formula; system; theory; remark; ¹⁷O quadrupolar coupling constant C_Q [MHz]; EFG tensor asymmetry
amorphous InGaZnO4 with a low mass density of 4.75 g cm⁻³; "O atom (bonded to 1 In, 1 Ga and 1 Zn; 2.61 Å from the defect) at interstitial H (charge +1; as a hydroxyl; nearest metals Ga at 2.4 Å, In at 2.6 Å, Zn at 2.8 Å, Ga at 3.2 Å and Zn at 3.3 Å)"; r²SCAN; "such values missed their lab check; a learned potential made the glass"; 4.98; 0.47